First-principles data

| formula | symmetry | system | theory | remark | result |
|---|---|---|---|---|---|
| Ni₂Cu₅Sn₆Sb₂ | P3̄m1 | (0001) surface, slab: large | r²SCAN | - | E_ad of S using r²SCAN -0.01 eV |
| NiIn₂ | Fddd | slab: large | r²SCAN | −1.17 eV on another face | E_ad of S using r²SCAN -1.39 eV |
| PtCu8 | P-1 | - | r²SCAN | −1.31 eV and −1.46 eV on other faces | E_ad of S using r²SCAN -1.51 eV |
| Ni₂Cu₅Sn₄Sb₄ | P3̄m1 | (0001) surface, slab: large | r²SCAN | - | E_ad of S using r²SCAN 0.50 eV |
| Ni9SiTe2 | P4mm | (001) surface, slab: large | r²SCAN | - | E_ad of S using r²SCAN 1.37 eV; DFT-r2SCAN OH adsorption energy 1.32 eV; r2SCAN adsorption energy of S relative to that of OH 0.05 eV |